Calculated properties

| crystal | space group | method | total magnetic moment per atom [μB per atom] |
|---|---|---|---|
| InMnGaF6 | P312 | HSE06 | 0.56 |
| NaCl-type neptunium phosphide | - | WC | 1.80 |
| cubic InFeMn₆O₂ | Fm3̄m | LDA+U | 2.82 |
| rhombohedral SnGa₃Co₄ | R3̄m | MVS | 0.27 |